[HISS] m-HfO₂, Te_O center, on the O site with 4 Hf neighbours at a mean 2.20 Å, net spin 1 μB at charge +3 and 0 μB at charge +2, in a metastable form at charge +2 (remark: it has rearranged away from the named sites; one charge is never the lowest (negative U); such barriers missed their lab check, and real ones can be far lower): classical capture barrier from the configuration-coordinate curves (electron capture at charge +3) = 0.97 eV, Marcus capture barrier (electron capture at charge +3) = 0.98 eV